DFT results

Within optB86b-vdW, Mo2Sn2Te10V (P-3m1, No. 164) is found to have a density of states within about 0.4 eV of the Fermi energy of 0.875 states/eV per atom, a spin polarization P close to the Fermi level of 15.57 % and a max. atomic spin moment m_s of 1.538 μB.
CrO8RbS2 (P-3, No. 147) (+1.2% shear deformation between [0001] and [1-100]) was studied in DFT-HSE06, where its nearest-neighbor distance averaged over all atoms equals 1.629 Å, its shortest S–X distance (X in the first shell) equals 1.439 Å and its maximum first-shell bond length around sulfur equals 1.472 Å.
Ag4Pd5 (I4/mmm, No. 139) was studied in EAM (force field), where its bulk modulus B_0 equals 146 GPa.
Within DFT-r2SCAN, Nb8Pt (Fmmm, No. 69) is found to have a θ_D from the mean sound velocity of 332.8 K.
Within sX-LDA, InPt2 (I4/mmm, No. 139) (at a pressure of 15 GPa) is found to have a computed E_gap of 0.00 eV.
Within MACE-MPA-0 (machine-learned potential), FeBi2PbO6 (R3) is found to have an atomic volume of 15.0 Å^3/atom.
MoCu3 (Fm-3m) was studied in DFT-PBEsol, where its atomic volume equals 12.5 Å^3/atom.
CuFeBr2I2 (P1) (+1% biaxial strain in the (001) plane) was studied in r²SCAN+rVV10, where its max. atomic spin moment m_s equals 3.716 μB, its E_strained − E_unstrained equals 0.290 meV per atom and its average in-plane stress (σ_xx + σ_yy)/2 (tensile > 0) equals 0.145 GPa.